Calculated properties

TiI4 adsorbed on the Ti-precovered Si-terminated C54-TiSi2(111) surface (17.6 Ti/nm²), 1.36 nm² cell
functional: rev-vdW-DF2
remark: an adsorbed state may be short-lived; it may split as it lands
Bader charge on the adsorbate (net): -1.98 e
ΔWF on adsorption: 0.35 eV
highest-frequency harmonic mode of the adsorbate: 184 cm⁻¹

adsorbed H2O on hydroxylated alpha-Al2O3(0001), 15.3 bridging OH/nm², coverage 0.73 per nm², intact
functional: r2SCAN+rVV10
Bader charge on the adsorbate (net, positive for electron loss): -0.02 e
vacuum-level change caused by the adsorbate: 0.23 eV

HF adsorbate on bixbyite Y2O3(111) bearing 3.1 bridging F per nm² from fluorination, coverage 0.52 per nm², intact
functional: r2SCAN+rVV10
remark: at best metastable, as a reacted form is lower in r2SCAN+rVV10
Bader charge on the adsorbate (net, positive for electron loss): -0.06 e
vacuum-level change caused by the adsorbate: 0.14 eV

single O atom on β-phase Si3N4(0001) with surface densities of 6.0 nm⁻² NH2 and 6.0 nm⁻² NH, coverage 0.67 per nm²
functional: r2SCAN+rVV10
remark: at best metastable, as a reacted form is lower in r2SCAN+rVV10
Bader charge on the adsorbate (net, positive for electron loss): -0.74 e
vacuum-level change caused by the adsorbate: 0.37 eV
absolute Hirshfeld spin moment of the adsorbate: 0.00 μ_B

MoO2(C2H5)Br adsorbed on Mo(110)
functional: rev-vdW-DF2
Bader charge on the adsorbate (net): -2.22 e
ΔΦ_ads at an area of 1.12 nm² per adsorbate: -0.77 eV
highest-frequency harmonic mode of the adsorbate: 3040 cm⁻¹

TiI4-adsorbed α-quartz SiO2 (0001) surface, 9.7 geminal silanol groups/nm², coverage 0.70 per nm², intact
functional: r2SCAN+rVV10
Bader charge on the adsorbate (net, positive for electron loss): 0.07 e
vacuum-level change caused by the adsorbate: 0.22 eV

incoming C atom adsorbed on Rh(111) with 4.0 N per nm² already on the surface, 1.01 nm² cell
functional: rev-vdW-DF2
remark: the layer rearranges into a higher form than its reference, and a lower one may exist
Bader charge on the adsorbate (net): -0.37 e
ΔWF on adsorption: 0.16 eV
highest-frequency harmonic mode of the adsorbate: 573 cm⁻¹

HCl on the InP(100) 2×2 reconstruction, P-dimer terminated, one H per dimer, coverage 0.72 per nm², intact
functional: r2SCAN+rVV10
Bader charge on the adsorbate (net, positive for electron loss): -0.09 e
vacuum-level change caused by the adsorbate: 0.11 eV

atomic O on free-standing single-layer MoS2, coverage 0.72 per nm²
functional: r2SCAN+rVV10
Bader charge on the adsorbate (net, positive for electron loss): -1.22 e
vacuum-level change caused by the adsorbate: 0.28 eV
absolute Hirshfeld spin moment of the adsorbate: 0.00 μ_B

cyclo[C(CH2CH3)CH2CH2CH2CH2] adsorbed on Si-terminated IrSi(011) (axes b < a < c)
functional: rev-vdW-DF2
Bader charge on the adsorbate (net): -0.58 e
ΔΦ_ads at an area of 1.57 nm² per adsorbate: -0.32 eV
highest-frequency harmonic mode of the adsorbate: 3008 cm⁻¹

CH2OH on Ni-terminated δ-Ni2Si(100), axes b < a < c
functional: rev-vdW-DF2
Bader charge on the adsorbate (net): -0.20 e
ΔΦ_ads at an area of 1.05 nm² per adsorbate: -0.31 eV
highest-frequency harmonic mode of the adsorbate: 3592 cm⁻¹

Si(nPr)(OMe)3 adsorbed on bare Ru(0001), coverage 0.63 per nm², intact
functional: r2SCAN+rVV10
Bader charge on the adsorbate (net, positive for electron loss): -0.02 e
adsorbate-induced work-function shift, Δφ: -1.21 eV

bis(1-dimethylamino-2-methyl-2-propoxo)tin adsorbed on bare Cu(111), coverage 0.67 per nm², intact
functional: r2SCAN+rVV10
remark: partly dissociated, with a bond stretched by over 18%
Bader charge on the adsorbate (net, positive for electron loss): 0.15 e
adsorbate-induced work-function shift, Δφ: -1.79 eV

benzene adsorbed on bare Ge(100), with buckled dimers (p(2×2)), coverage 0.78 per nm², intact
functional: r2SCAN+rVV10
Bader charge on the adsorbate (net, positive for electron loss): -0.53 e
vacuum-level change caused by the adsorbate: -0.33 eV

InCp adsorbed on bare bixbyite In2O3(111), coverage 0.56 per nm², intact
functional: r2SCAN+rVV10
remark: partly dissociated, with a bond stretched by over 18%; electrons probably enter the slab's conduction band, so it's sensitive to the cell and method; a lower structure may have been missed
Bader charge on the adsorbate (net, positive for electron loss): 1.25 e
vacuum-level change caused by the adsorbate: -0.82 eV

incoming Cl atom adsorbed on Ir(111) with 5.8 I per nm² already on the surface, 1.03 nm² cell
functional: rev-vdW-DF2
Bader charge on the adsorbate (net): -0.47 e
ΔWF on adsorption: 0.17 eV
highest-frequency harmonic mode of the adsorbate: 258 cm⁻¹

Al(CH3)Cp adsorbed on Al/Ir-terminated IrAl(110)
functional: rev-vdW-DF2
Bader charge on the adsorbate (net): 0.31 e
ΔΦ_ads at an area of 1.02 nm² per adsorbate: -0.84 eV
highest-frequency harmonic mode of the adsorbate: 3071 cm⁻¹

ZnMe2 adsorbed on fluorinated monoclinic HfO2(-111), with 18.3 F per nm², coverage 0.76 per nm², intact
functional: r2SCAN+rVV10
remark: the surface is metastable, as it has a lower form
Bader charge on the adsorbate (net, positive for electron loss): 0.04 e
vacuum-level change caused by the adsorbate: -0.08 eV

MeSO3H adsorbed on bare monoclinic WO3(001), coverage 0.92 per nm², intact
functional: r2SCAN+rVV10
Bader charge on the adsorbate (net, positive for electron loss): 0.04 e
vacuum-level change caused by the adsorbate: -0.98 eV

C2H4 on unpassivated TiN(100), coverage 0.86 per nm², intact
functional: r2SCAN+rVV10
Bader charge on the adsorbate (net, positive for electron loss): -0.08 e
adsorbate-induced work-function shift, Δφ: -0.11 eV

SiMeCl3 adsorbed on bare CoSi2(111), ending in a Si-Co-Si trilayer, coverage 0.91 per nm², intact
functional: r2SCAN+rVV10
remark: at best metastable, as a reacted form is lower in r2SCAN+rVV10
Bader charge on the adsorbate (net, positive for electron loss): -0.04 e
adsorbate-induced work-function shift, Δφ: 0.04 eV

MeSO3H adsorbed on bare Co(0001), coverage 1.19 per nm², intact
functional: r2SCAN+rVV10
remark: at best metastable, as a reacted form is lower in r2SCAN+rVV10
Bader charge on the adsorbate (net, positive for electron loss): -0.09 e
adsorbate-induced work-function shift, Δφ: -0.13 eV
absolute Hirshfeld spin moment of the adsorbate: 0.05 μ_B

SiCl4 adsorbed on the clean Al(111) surface, coverage 0.91 per nm², intact
functional: r2SCAN+rVV10
remark: at best metastable, as a reacted form is lower in r2SCAN+rVV10; some Bader basins are ill defined
Bader charge on the adsorbate (net, positive for electron loss): -0.06 e

SiH2/TiSi(210) (Si termination, lattice parameters b < c < a)
functional: rev-vdW-DF2
Bader charge on the adsorbate (net): -0.37 e
ΔΦ_ads at an area of 0.97 nm² per adsorbate: -0.02 eV
highest-frequency harmonic mode of the adsorbate: 2092 cm⁻¹

SiCl2 adsorbed on bare NiAl(110), coverage 1.08 per nm², intact
functional: r2SCAN+rVV10
Bader charge on the adsorbate (net, positive for electron loss): -0.13 e
adsorbate-induced work-function shift, Δφ: 0.20 eV

adsorbed BHN(CH3)2 on W(110)
functional: rev-vdW-DF2
Bader charge on the adsorbate (net): -0.62 e
ΔΦ_ads at an area of 1.14 nm² per adsorbate: -0.78 eV
highest-frequency harmonic mode of the adsorbate: 3007 cm⁻¹

B2H6/m-ZrO2(-111) (clean surface), coverage 0.75 per nm², intact
functional: r2SCAN+rVV10
remark: at best metastable, as a reacted form is lower in r2SCAN+rVV10
Bader charge on the adsorbate (net, positive for electron loss): 0.01 e
vacuum-level change caused by the adsorbate: -0.22 eV

atomic Sc adsorbed on Sc/Si-terminated ScSi(010) (axes c < a < b)
functional: rev-vdW-DF2
remark: the program warned about an electronic state
Bader charge on the adsorbate (net): 0.19 e
ΔΦ_ads at an area of 1.16 nm² per adsorbate: 0.12 eV
highest-frequency harmonic mode of the adsorbate: 201 cm⁻¹

surface-bound Al(N(CH$_{3}$)$_{2}$)3Cl on Al$_{3}$Ta(110) with aluminum termination
functional: rev-vdW-DF2
Bader charge on the adsorbate (net): -1.17 e
ΔΦ_ads at an area of 1.86 nm² per adsorbate: -0.19 eV
highest-frequency harmonic mode of the adsorbate: 3066 cm⁻¹

AlCpCl adsorbed on Al/Rh-terminated RhAl(110)
functional: rev-vdW-DF2
remark: some starts fell apart, so it may be short-lived
Bader charge on the adsorbate (net): 0.19 e
ΔΦ_ads at an area of 1.01 nm² per adsorbate: -0.28 eV
highest-frequency harmonic mode of the adsorbate: 3094 cm⁻¹

OH on unpassivated RuAl(110), coverage 1.00 per nm², intact
functional: r2SCAN+rVV10
Bader charge on the adsorbate (net, positive for electron loss): -0.75 e
adsorbate-induced work-function shift, Δφ: -0.39 eV
absolute Hirshfeld spin moment of the adsorbate: 0.00 μ_B

CCN adsorbate on NiSi2(111), Si-terminated
functional: rev-vdW-DF2
Bader charge on the adsorbate (net): -1.91 e
ΔΦ_ads at an area of 1.15 nm² per adsorbate: 0.14 eV
highest-frequency harmonic mode of the adsorbate: 1832 cm⁻¹